Computed values

formula  system  method  remark  thermochemical threshold energy at 0 K [eV]
gas-phase dissociative attachment (e + NiF(OH) → OH⁻ + NiF)  -  r2SCAN-D4//ωB97X-D3(BJ)  not checked against measurements; an electronic state is unsure  2.74
gas-phase dissociative electron attachment e⁻ + Et2S → CH3CH2SCH2⁻ + CH3  parent molecule: diethyl sulfide  r2SCAN-D4//ωB97X-D3(BJ)  not checked against measurements  2.61
the gas-phase dissociative electron attachment e⁻ + SiHFI2 → SiHI2⁻ + F  -  B2GP-PLYP-D3(BJ)//ωB97X-D3(BJ)  not checked against measurements  3.54
the gas-phase dissociative electron attachment e⁻ + NHF2 → NF2⁻ + H  -  PBE0-D3(BJ)//ωB97X-D3(BJ)  not checked against measurements  2.09